Computed values

When BaSm2PtO5 (space group P4/mbm, #127) is calculated with r2SCAN, the electrons per atom (filled shells, O 2p) is 5.0 and the band centre from the valence band top (filled shells, O 2p) is -3.00 eV.
We ran r2SCAN+U+rVV10 on CsKFeCl4 (space group P21) and found that its electrons per atom (filled shells, Cl 3p) is 5.7 and its band centre from the valence band top (filled shells, Cl 3p) is -2.61 eV.
When TlEuS2 (space group R-3m, #166) is calculated with r2SCAN+rVV10, the electrons per atom (filled shells, Tl 6s) is 1.8, the band centre from the Fermi level (filled shells, Tl 6s) is -3.88 eV, the electrons per atom (filled shells, Tl 6p) is 0.9, the electrons per atom (filled shells, Eu 5d) is 1.7, the electrons per atom (filled shells, Eu 4f) is 6.5 and the band centre from the Fermi level (filled shells, Eu 4f) is -0.80 eV.
When Cs4Bi2O5 (space group Cm, #8) is calculated with r2SCAN+rVV10, the electrons per atom (filled shells, O 2p) is 5.1 and the band centre from the valence band top (filled shells, O 2p) is -1.19 eV.
When Pb2BiFeO6 (space group C2/m, #12) is calculated with r2SCAN+U, the electrons per atom (filled shells, Bi 6p) is 1.1, the band centre from the valence band top (filled shells, Bi 6p) is -4.83 eV, the electrons per atom (filled shells, Fe 3d) is 5.6, the band centre from the valence band top (filled shells, Fe 3d) is -5.86 eV, the electrons per atom (filled shells, O 2p) is 5.0 and the band centre from the valence band top (filled shells, O 2p) is -2.44 eV.
When C10H4BrFO3 (space group P212121, #19) is calculated with r2SCAN+rVV10, the electrons per atom (filled shells, Br 4p) is 5.0, the band centre from the valence band top (filled shells, Br 4p) is -2.14 eV, the electrons per atom (filled shells, F 2p) is 5.2 and the band centre from the valence band top (filled shells, F 2p) is -6.08 eV.
When C15H10F2O (space group P-1, #2) is calculated with r2SCAN+rVV10, the electrons per atom (filled shells, F 2p) is 5.3 and the band centre from the valence band top (filled shells, F 2p) is -6.07 eV.
When YCoGe2 (space group Cmcm, #63) is calculated with r2SCAN, the electrons per atom (filled shells, Ge 4p) is 2.9 and the band centre from the Fermi level (filled shells, Ge 4p) is -3.50 eV.
We ran r2SCAN on Ni3Co3Te8 (space group R-3m, #166) and found that its electrons per atom (filled shells, Te 5p) is 4.2 and its band centre from the Fermi level (filled shells, Te 5p) is -3.78 eV.
We ran r2SCAN on Mg2Ir5GaB2 (space group P4/mbm, #127) and found that its electrons per atom (filled shells, B 2p) is 2.6 and its band centre from the Fermi level (filled shells, B 2p) is -5.25 eV.
When Sc2GeSb (space group Cmcm) is calculated with r2SCAN, the electrons per atom (filled shells, Sb 5s) is 1.6, the band centre from the Fermi level (filled shells, Sb 5s) is -9.49 eV, the electrons per atom (filled shells, Sb 5p) is 3.9 and the band centre from the Fermi level (filled shells, Sb 5p) is -2.63 eV.
We ran r2SCAN on Zn2Ga8Al (space group C2/m, #12) and found that its electrons per atom (filled shells, Al 3p) is 2.4 and its band centre from the Fermi level (filled shells, Al 3p) is -4.69 eV.
We ran r2SCAN on CrSnSe2 (space group R-3m, #166) and found that its electrons per atom (filled shells, Cr 3d) is 4.8, its band centre from the Fermi level (filled shells, Cr 3d) is -2.19 eV, its electrons per atom (filled shells, Sn 5s) is 1.8, its band centre from the Fermi level (filled shells, Sn 5s) is -6.42 eV, its electrons per atom (filled shells, Sn 5p) is 2.0 and its electrons per atom (filled shells, Se 4p) is 4.6.
We ran r2SCAN on La3Pd2Zn2Si4 (space group Immm) and found that its electrons per atom (filled shells, Zn 3d) is 9.9, its band centre from the Fermi level (filled shells, Zn 3d) is -7.74 eV, its electrons per atom (filled shells, Si 3p) is 3.2 and its band centre from the Fermi level (filled shells, Si 3p) is -2.71 eV.
When Zn2V3O8 (space group P63mc, #186) is calculated with r2SCAN+U, the electrons per atom (filled shells, Zn 3d) is 9.9, the band centre from the valence band top (filled shells, Zn 3d) is -5.24 eV, the electrons per atom (filled shells, V 3d) is 2.9, the band centre from the valence band top (filled shells, V 3d) is -3.65 eV, the electrons per atom (filled shells, O 2p) is 5.0 and the band centre from the valence band top (filled shells, O 2p) is -4.03 eV.
When Rb6Au2ICl3 (space group C2/m) is calculated with r2SCAN+rVV10, the electrons per atom (filled shells, Cl 3p) is 5.8 and the band centre from the valence band top (filled shells, Cl 3p) is -2.01 eV.